adatom of fluorine on the NiSi(010) surface terminated by a mixed nickel–silicon layer, axes b < a < c, the most weakly bound atom of an adsorbed layer of 5.2 F atoms/nm² (3 per cell), with the others left on the surface, most stable site | rev-vdW-DF2 | perpendicular height of fluorine measured from the outermost atoms of the clean surface: 1.54 Å | distance from the fluorine atom to its nearest silicon neighbor: 1.63 Å | distance from F to its nearest F neighbor in the adlayer: 2.82 Å | Bader net atomic charge Q(F): -0.84 e